Relaxed structures from a DFT study of S on P's site at the In core of the 90° Shockley partial in InP (F-43m)

They can include metastable forms and reference structures, such as a clean host or a free molecule. Learned potentials proposed many of the starting structures, and made any amorphous part.

The defect in the dipole's cell (In288P287S, charge +1), relaxed in r2SCAN:
576
Lattice="20.4103 -20.5032 0.021 22.9027 20.5032 -0.0398 0 0 16.707" pbc="T T T"
P 11.415 -10.664 0.023
In 21.086 -9.819 0.005
P 21.136 -7.261 0.004
P 28.301 -7.263 0.001
In 8.949 -6.365 0.017
In 23.544 -6.397 0.001
In 30.701 -6.428 0.024
P 30.779 -3.863 0.01
P 37.689 -3.929 0
P 8.851 -3.805 0.014
P 23.694 -3.837 -0.003
In 3.958 -2.982 0.009
In 18.931 -2.986 -0.002
P 19.365 -0.452 -0.007
In 1.101 0.425 0.001
In 8.179 0.389 0.032
P 36.876 2.939 -0.006
P 22.07 2.991 -0.01
In 17.377 3.901 -0.006
In 24.487 3.868 -0.012
P 17.438 6.443 0.005
P 24.597 6.423 -0.005
P 31.881 6.364 0.04
In 19.831 7.283 -0.004
In 27.018 7.269 0.001
In 34.304 7.255 -0.005
P 12.647 9.796 -0.012
P 19.839 9.833 0.004
P 27.052 9.83 -0.005
In 15.043 10.63 0.033
In 22.234 10.694 -0.009
In 29.471 10.687 0.009
P 22.18 13.252 -0.014
P 29.439 13.251 -0.013
In 17.39 14.027 -0.003
In 24.584 14.104 -0.02
In 19.635 17.494 -0.031
P 3.53 -0.441 0.066
In 31.865 3.784 0.114
P 15.003 13.177 0.089
In 14.546 0.59 0.197
In 33.182 -3.085 0.29
P 33.929 -0.614 0.903
In 12.056 0.589 1.46
P 36.003 -0.627 1.744
P 12.752 -3.715 1.926
In 12.671 -6.296 2.029
P 30.05 -0.496 2.007
In 25.387 0.448 1.992
In 40.843 0.45 2.039
P 11.425 3.033 2.016
In 6.749 3.899 2.037
In 13.788 3.944 2.049
In 9.062 7.293 2.037
P 22.838 20.058 2.046
P 17.626 -17.505 2.088
In 20.036 -16.646 2.093
P 19.912 -14.094 2.092
P 27.084 -14.06 2.065
In 15.028 -13.264 2.099
In 22.317 -13.24 2.091
P 15.035 -10.685 2.094
P 22.285 -10.685 2.087
P 29.447 -10.673 2.078
In 31.859 -9.894 2.09
In 10.212 -9.76 2.116
In 17.461 -9.822 2.096
In 24.684 -9.822 2.088
P 31.843 -7.357 2.094
P 17.517 -7.256 2.1
P 24.721 -7.268 2.085
P 10.229 -7.172 2.103
In 19.943 -6.403 2.094
In 27.118 -6.419 2.085
P 27.225 -3.862 2.076
P 5.219 -3.815 2.107
P 20.099 -3.843 2.098
In 36.512 -3.14 2.103
In 22.523 -2.967 2.081
In 29.621 -3.036 2.095
In 7.643 -2.92 2.144
In 15.282 -2.928 2.058
P 15.907 -0.44 2.117
P 22.947 -0.427 2.059
In 4.78 0.428 2.132
In 18.281 0.427 2.108
P 4.391 2.975 2.069
P 18.504 2.983 2.083
P 25.706 2.995 2.064
In 35.543 3.725 2.082
In 28.161 3.828 2.074
In 20.898 3.856 2.083
P 35.506 6.322 2.07
P 21.003 6.412 2.086
P 28.241 6.395 2.083
P 13.841 6.476 2.084
In 30.674 7.243 2.133
In 16.247 7.265 2.095
In 23.403 7.282 2.085
P 16.244 9.81 2.116
P 23.434 9.841 2.083
P 30.704 9.825 2.097
In 18.635 10.663 2.094
In 25.845 10.699 2.082
P 18.583 13.215 2.095
P 25.809 13.261 2.072
In 20.968 14.086 2.077
In 28.225 14.126 2.078
P 20.834 16.643 2.058
In 23.22 17.51 2.05
In 34.224 -6.537 2.224
P 7.235 -0.377 2.251
P 33.032 2.887 2.252
P 34.164 -3.999 2.411
In 32.351 0.419 2.653
P 12.318 -0.422 3.849
In 28.829 0.431 4.039
In 37.081 0.43 3.992
In 11.639 -2.888 4.086
P 26.445 -0.437 4.131
P 39.561 -0.436 4.057
P 14.922 2.972 4.12
P 7.878 3.103 4.142
In 39.29 3.841 4.131
In 10.267 3.944 4.112
P 10.258 6.484 4.119
P 24.434 16.649 4.143
In 19.635 17.527 4.134
P 21.228 -17.519 4.181
In 23.625 -16.658 4.183
P 16.276 -14.103 4.181
P 23.506 -14.106 4.179
In 18.696 -13.246 4.179
In 25.898 -13.249 4.172
P 11.418 -10.675 4.196
P 18.677 -10.687 4.178
P 25.854 -10.699 4.174
In 28.248 -9.865 4.17
In 13.831 -9.765 4.172
In 21.09 -9.831 4.176
P 21.14 -7.273 4.175
P 28.247 -7.326 4.175
P 13.859 -7.18 4.151
In 30.659 -6.589 4.188
In 16.31 -6.364 4.183
In 23.544 -6.404 4.172
In 9.027 -6.239 4.195
P 30.639 -4.066 4.167
P 37.701 -3.902 4.205
P 16.431 -3.8 4.19
P 23.686 -3.848 4.167
P 9.062 -3.631 4.2
In 3.934 -2.992 4.185
In 18.899 -2.964 4.179
In 26.09 -2.984 4.162
P 3.534 -0.447 4.174
P 19.361 -0.433 4.236
In 1.129 0.433 4.151
In 14.715 0.4 4.192
In 21.792 0.438 4.177
P 22.083 2.989 4.167
P 29.355 2.951 4.184
P 36.85 2.974 4.15
In 17.312 3.833 4.163
In 24.501 3.859 4.156
P 17.407 6.391 4.181
P 24.613 6.421 4.166
P 31.877 6.355 4.244
In 34.307 7.241 4.165
In 12.655 7.295 4.169
In 19.803 7.251 4.174
In 27.032 7.283 4.167
P 12.641 9.832 4.175
P 19.826 9.807 4.178
P 27.077 9.852 4.166
In 15.051 10.617 4.212
In 22.221 10.678 4.172
In 29.499 10.733 4.176
P 22.172 13.236 4.165
P 29.506 13.316 4.16
In 17.393 14.045 4.189
In 24.573 14.093 4.158
In 31.848 3.776 4.334
P 15.025 13.156 4.266
In 8.36 0.584 4.38
In 32.925 -3.122 4.49
P 32.252 -0.633 5.129
In 10.845 0.585 5.646
P 30.173 -0.629 5.95
P 36.119 -0.5 6.137
In 40.814 0.434 6.147
In 29.581 -3.122 6.24
In 25.358 0.463 6.247
P 11.433 3.035 6.172
In 13.823 3.861 6.22
In 28.127 3.858 6.246
P 13.835 6.416 6.237
In 9.065 7.285 6.214
P 25.8 13.243 6.244
In 20.97 14.094 6.25
In 28.213 14.104 6.241
P 20.831 16.654 6.226
In 23.218 17.522 6.228
P 22.846 20.073 6.193
P 17.603 -17.516 6.264
In 20.02 -16.659 6.269
P 19.902 -14.103 6.271
P 27.084 -14.065 6.275
In 15.069 -13.219 6.268
In 22.308 -13.249 6.268
P 15.051 -10.652 6.256
P 22.277 -10.692 6.269
P 29.449 -10.675 6.26
In 31.854 -9.872 6.288
In 10.214 -9.763 6.283
In 17.477 -9.812 6.263
In 24.674 -9.83 6.26
P 17.529 -7.253 6.256
P 24.706 -7.278 6.264
P 31.843 -7.334 6.3
P 10.228 -7.175 6.282
In 19.952 -6.403 6.261
In 27.106 -6.446 6.265
In 12.669 -6.3 6.263
P 27.189 -3.894 6.262
P 5.198 -3.844 6.263
P 20.106 -3.848 6.255
P 12.74 -3.715 6.267
In 22.529 -2.976 6.257
In 36.504 -3.048 6.277
In 7.609 -2.925 6.264
In 15.248 -2.913 6.3
P 6.987 -0.434 6.312
P 22.953 -0.438 6.263
In 4.619 0.424 6.296
In 18.12 0.432 6.309
P 4.382 2.982 6.26
P 18.478 2.978 6.258
P 25.688 3.006 6.255
In 20.886 3.841 6.251
In 35.636 3.848 6.279
In 6.751 3.89 6.254
P 20.997 6.402 6.26
P 28.231 6.418 6.264
P 35.555 6.408 6.255
In 16.232 7.248 6.27
In 23.401 7.268 6.253
In 30.661 7.27 6.308
P 16.24 9.796 6.298
P 23.431 9.828 6.257
P 30.699 9.843 6.272
In 18.634 10.649 6.266
In 25.842 10.683 6.254
P 18.591 13.2 6.267
In 34.235 -6.527 6.369
P 15.656 -0.376 6.416
P 33.217 2.943 6.432
P 34.188 -3.984 6.487
In 33.841 0.467 6.824
P 10.575 -0.44 8.023
In 29.128 0.439 8.193
In 37.356 0.406 8.169
In 25.889 -13.199 8.341
In 28.275 -9.814 8.343
P 13.893 -7.227 8.328
In 16.334 -6.396 8.35
P 16.485 -3.842 8.344
P 23.694 -3.837 8.349
In 26.1 -2.957 8.344
In 11.27 -2.912 8.257
P 19.362 -0.452 8.346
P 39.741 -0.453 8.279
P 26.642 -0.43 8.261
In 21.767 0.442 8.33
P 36.876 2.939 8.347
P 7.947 2.973 8.323
P 22.069 2.99 8.344
P 29.39 2.98 8.312
P 14.992 3.108 8.338
In 10.298 3.909 8.258
In 24.486 3.867 8.341
In 39.289 3.856 8.324
P 10.258 6.449 8.294
P 24.597 6.422 8.348
In 12.663 7.256 8.323
In 34.304 7.256 8.347
P 12.647 9.795 8.339
P 27.051 9.83 8.349
In 22.235 10.694 8.345
P 22.18 13.252 8.34
P 29.438 13.251 8.34
In 24.585 14.104 8.333
P 24.452 16.662 8.316
In 19.634 17.494 8.322
P 21.222 -17.521 8.363
In 23.615 -16.655 8.362
P 16.277 -14.089 8.361
P 23.51 -14.098 8.36
In 18.696 -13.234 8.359
P 11.415 -10.664 8.377
P 18.673 -10.675 8.358
P 25.874 -10.654 8.353
In 13.841 -9.797 8.353
In 21.086 -9.82 8.354
P 21.136 -7.261 8.356
P 28.301 -7.262 8.355
In 8.947 -6.363 8.372
In 23.544 -6.397 8.353
In 30.701 -6.428 8.376
P 30.779 -3.862 8.363
P 37.689 -3.929 8.353
P 8.847 -3.804 8.373
In 3.96 -2.981 8.359
In 18.93 -2.986 8.35
P 3.527 -0.44 8.418
In 1.099 0.426 8.356
In 8.189 0.391 8.38
In 17.373 3.902 8.351
P 17.437 6.444 8.36
P 31.881 6.364 8.393
In 19.83 7.283 8.35
In 27.017 7.268 8.355
P 19.839 9.833 8.358
In 15.043 10.629 8.385
In 29.47 10.687 8.362
P 15.003 13.177 8.442
In 17.39 14.026 8.35
In 31.865 3.785 8.467
In 33.182 -3.085 8.643
In 14.555 0.594 8.55
P 33.93 -0.614 9.256
In 12.064 0.575 9.811
P 36.003 -0.627 10.096
P 12.753 -3.715 10.281
In 25.387 0.448 10.345
In 6.72 3.93 10.314
P 17.62 -17.506 10.443
In 20.028 -16.644 10.447
P 19.907 -14.092 10.446
P 27.089 -14.048 10.431
In 22.308 -13.233 10.44
P 15.034 -10.684 10.447
P 22.282 -10.679 10.441
P 29.447 -10.672 10.43
In 31.86 -9.893 10.439
In 17.461 -9.822 10.448
In 24.679 -9.816 10.44
P 31.842 -7.358 10.447
P 24.719 -7.264 10.44
In 19.942 -6.403 10.446
In 27.118 -6.418 10.438
In 12.673 -6.297 10.384
P 27.225 -3.861 10.43
In 22.523 -2.966 10.433
In 29.621 -3.036 10.448
In 15.284 -2.932 10.411
P 30.05 -0.496 10.36
P 22.947 -0.426 10.412
In 40.838 0.448 10.393
P 4.395 2.973 10.443
P 11.408 3.022 10.352
P 18.503 2.983 10.437
P 25.707 2.995 10.417
In 35.541 3.724 10.434
In 28.162 3.828 10.427
In 13.782 3.94 10.405
In 20.898 3.855 10.437
P 35.505 6.321 10.423
P 21.003 6.412 10.44
P 28.241 6.396 10.436
P 13.833 6.472 10.435
In 9.072 7.297 10.366
In 16.243 7.263 10.448
In 23.404 7.283 10.439
P 23.435 9.842 10.437
In 18.633 10.661 10.448
In 25.846 10.701 10.436
P 18.581 13.214 10.449
P 25.812 13.264 10.426
In 20.967 14.085 10.431
In 28.228 14.131 10.43
P 20.832 16.641 10.412
In 23.219 17.509 10.403
P 22.832 20.056 10.398
In 15.027 -13.263 10.451
In 10.213 -9.76 10.47
P 17.516 -7.256 10.452
P 10.23 -7.171 10.457
P 5.224 -3.807 10.46
P 20.099 -3.843 10.45
In 36.512 -3.141 10.457
In 7.646 -2.909 10.502
P 15.906 -0.443 10.472
In 4.764 0.42 10.486
In 18.281 0.426 10.463
In 30.675 7.243 10.486
P 16.241 9.807 10.47
P 30.704 9.825 10.451
In 34.224 -6.537 10.577
P 7.227 -0.351 10.607
P 33.032 2.887 10.605
P 34.163 -3.999 10.764
In 32.351 0.419 11.006
P 12.317 -0.422 12.211
In 37.078 0.429 12.346
In 11.647 -2.893 12.444
P 39.558 -0.438 12.41
In 28.829 0.432 12.392
P 21.221 -17.519 12.534
In 23.607 -16.643 12.536
P 16.273 -14.102 12.534
P 23.495 -14.096 12.533
In 18.691 -13.243 12.533
In 25.881 -13.237 12.525
P 11.419 -10.676 12.549
P 18.674 -10.685 12.531
P 25.852 -10.693 12.528
In 28.249 -9.866 12.523
In 13.832 -9.766 12.526
In 21.085 -9.827 12.53
P 21.138 -7.27 12.529
P 28.247 -7.327 12.528
P 13.861 -7.182 12.505
In 30.659 -6.589 12.541
In 16.312 -6.365 12.536
In 23.542 -6.401 12.526
In 9.029 -6.238 12.549
P 30.639 -4.067 12.521
P 16.433 -3.802 12.543
P 23.686 -3.845 12.521
In 3.931 -2.997 12.538
In 18.901 -2.965 12.532
In 26.09 -2.983 12.516
P 3.522 -0.453 12.527
P 26.445 -0.437 12.484
In 1.118 0.431 12.505
In 14.72 0.397 12.549
In 21.793 0.438 12.531
P 14.917 2.971 12.475
P 22.085 2.989 12.519
P 29.355 2.951 12.538
P 36.846 2.973 12.504
S 7.875 3.161 12.502
In 17.311 3.832 12.517
In 39.284 3.842 12.484
In 24.503 3.859 12.509
In 10.355 3.968 12.452
P 17.405 6.39 12.534
P 24.614 6.422 12.519
P 10.237 6.488 12.471
In 19.802 7.25 12.527
In 34.307 7.24 12.518
In 12.653 7.291 12.521
In 27.033 7.284 12.521
P 12.634 9.827 12.528
P 19.825 9.805 12.531
P 27.078 9.853 12.519
In 22.22 10.677 12.525
In 29.5 10.735 12.529
P 22.171 13.234 12.518
P 29.507 13.319 12.513
In 17.39 14.042 12.543
In 24.572 14.091 12.512
P 24.431 16.647 12.496
In 19.633 17.525 12.488
P 37.699 -3.905 12.559
P 9.065 -3.625 12.556
P 19.363 -0.434 12.59
P 31.877 6.355 12.598
In 15.047 10.613 12.565
P 15.021 13.152 12.619
In 8.414 0.527 12.728
In 31.848 3.776 12.687
In 32.925 -3.123 12.844
P 32.252 -0.634 13.482
In 10.896 0.611 14.026
P 30.173 -0.629 14.303
P 36.119 -0.501 14.492
In 40.81 0.433 14.501
P 11.421 3.058 14.541
P 22.842 20.071 14.549
P 17.597 -17.517 14.616
In 20.012 -16.658 14.621
P 19.897 -14.102 14.624
P 27.087 -14.058 14.615
In 15.069 -13.219 14.623
In 22.3 -13.243 14.627
P 15.051 -10.653 14.611
P 22.273 -10.688 14.622
P 29.448 -10.675 14.614
In 31.854 -9.872 14.645
In 10.215 -9.765 14.636
In 17.477 -9.812 14.619
In 24.67 -9.825 14.615
P 17.529 -7.254 14.611
P 24.705 -7.274 14.617
P 10.23 -7.176 14.634
In 19.952 -6.402 14.616
In 27.106 -6.446 14.619
In 12.672 -6.304 14.618
P 27.189 -3.894 14.616
P 5.198 -3.841 14.618
P 20.106 -3.848 14.61
P 12.746 -3.719 14.621
In 29.581 -3.123 14.593
In 22.529 -2.975 14.612
In 36.503 -3.048 14.63
In 7.607 -2.925 14.619
P 22.954 -0.437 14.617
In 4.61 0.407 14.646
In 25.359 0.463 14.601
P 4.377 2.971 14.594
P 18.481 2.977 14.609
P 25.689 3.007 14.608
In 20.889 3.841 14.603
In 35.635 3.848 14.634
In 13.834 3.868 14.578
In 28.128 3.859 14.599
P 13.831 6.42 14.593
P 20.998 6.402 14.612
P 28.231 6.418 14.617
P 35.554 6.408 14.609
In 16.231 7.249 14.624
In 9.072 7.289 14.588
In 23.402 7.269 14.606
P 23.432 9.829 14.61
P 30.699 9.844 14.625
In 18.633 10.648 14.62
In 25.843 10.684 14.607
P 18.589 13.199 14.621
P 25.801 13.245 14.598
In 20.968 14.093 14.603
In 28.215 14.105 14.596
P 20.829 16.653 14.58
In 23.217 17.52 14.582
P 31.842 -7.335 14.654
In 34.235 -6.528 14.723
In 15.254 -2.915 14.654
P 6.988 -0.422 14.655
In 18.123 0.432 14.664
In 6.71 3.916 14.688
In 30.662 7.27 14.662
P 16.238 9.796 14.651
P 34.187 -3.985 14.84
P 15.659 -0.377 14.772
P 33.216 2.943 14.787
In 33.84 0.467 15.178
P 10.569 -0.437 16.371
In 29.128 0.439 16.546
In 37.356 0.406 16.524
In 11.274 -2.913 16.607
P 39.741 -0.453 16.635
P 26.642 -0.43 16.615
P 21.22 -17.522 16.706
In 23.613 -16.657 16.716
P 16.277 -14.089 16.716
P 23.51 -14.1 16.707
In 18.696 -13.235 16.716
In 25.889 -13.201 16.704
P 18.673 -10.675 16.712
P 25.873 -10.655 16.7
In 13.841 -9.799 16.707
In 28.275 -9.815 16.702
P 13.894 -7.229 16.683
In 16.335 -6.396 16.705
P 16.486 -3.842 16.7
In 26.1 -2.957 16.697
In 21.769 0.442 16.684
P 7.946 2.972 16.676
P 29.39 2.98 16.666
P 14.997 3.104 16.69
In 10.294 3.916 16.653
In 39.289 3.856 16.679
P 10.257 6.454 16.663
In 12.664 7.258 16.685
P 24.45 16.661 16.669
